First-principles data

1. GeSe (amorphous), reaction Ge-Se + H2O → Ge-OH + H-Se of one molecule with one Ge-Se bond, at one 2.47 Å bond picked as typical, with the attacked Ge bonded to 2 Se and 2 Ge, and the leaving Se to 3 Ge at angles of 111° and 116° to the bond, before the molecule comes: r2SCAN+rVV10 (remark: a learned potential made the glass) Bader effective charge of the Ge being attacked 0.47 e, partial charge (Bader) on the leaving Se -0.64 e